Calculations on MoO2Cl2 adsorbed on a full inhibitor layer of butanoic acid (bound by nPrCOOH → C4H7O* + O* + ½ H2; 3.9 per nm²) on clean Mo(110) (A = 1.54 nm² per cell) with r²SCAN+rVV10 (remark: not checked against measurements; it binds more strongly between the inhibitors; the inhibitors move aside, over an unknown barrier) yield an energy of molecular adsorption, with negative values meaning bound of -1.42 eV.
Calculations on the gas-phase reaction WOBr4 → WOBr3 + Br with CCSD(T)//PBE0-D3(BJ) (remark: not checked against measurements) yield an enthalpy of reaction at 298 K of 201.2 kJ/mol.
Calculations on a Si atom (in C2H7NSi; bonded to H and N, and to 2 N of the surface) of the adsorbed product of the step N-H* + N-SiH(NMe2)2* → (N)2SiH(NMe2)* + HNMe2 (earlier: SiH(NMe2)3 binds at N-H and loses NMe2 as HNMe2) on NH₂/NH-terminated β-Si₃N₄(0001) with 6.0 NH₂ nm⁻² and 6.0 NH nm⁻² (θ = 0.67 nm⁻²) with HSE06 ΔSCF on r²SCAN+rVV10 geometries (remark: not checked against measurements; the product may have lower forms) yield a core-level Si 2p3/2 binding-energy shift (relative to Si bonded to H and 3 N in gaseous SiH(NMe2)3) of -1.34 eV.
Calculations on the gas-phase dissociative electron attachment e⁻ + GaHEt2 → GaEt2⁻ + H with r²SCAN-D4//ωB97X-D3(BJ) (remark: not checked against measurements) yield an E_th (thermochemical, 0 K) of 2.33 eV.